Q: What does DFT-r2SCAN give for zinc metagermanate (#15)?
A: The mass density is 5.525 g/cm3, the average nearest-neighbor distance ⟨dNN⟩ is 1.799 Å, the a-axis length is 9.752 Å, the b-axis length is 9.072 Å, the unit-cell parameter c is 5.187 Å and the β (conventional cell) is 103.0 degrees.

Task: estimate the DFT-r2SCAN result for AlNi2Si2 (#164).
Answer: mass density 5.324 g/cm3, average nearest-neighbor distance ⟨dNN⟩ 2.280 Å, a-axis length 3.936 Å, unit-cell parameter c 4.663 Å and ⟨d⟩ from the Ni site to its 11 NNs 2.502 Å

Task: estimate the DFT-r2SCAN result for CdTi2 (#194).
Answer: mass density 6.238 g/cm3, average nearest-neighbor distance ⟨dNN⟩ 2.774 Å, a-axis length 4.715 Å, unit-cell parameter c 5.755 Å and ⟨d⟩ from the Cd site to its 11 NNs 2.945 Å

Task: estimate the r²SCAN+D3(BJ) result for Sn2HfTe6 (#164).
Answer: mass density 6.765 g/cm3, average nearest-neighbor distance ⟨dNN⟩ 2.925 Å, a-axis length 4.063 Å, unit-cell parameter c 20.29 Å and ⟨d⟩ from the Te site to its 3 NNs 2.925 Å